First-principles data

With r2SCAN, we obtain for HfZr2Fe [C2/m] a total magnetic moment per atom of 0.00 μ_B/atom.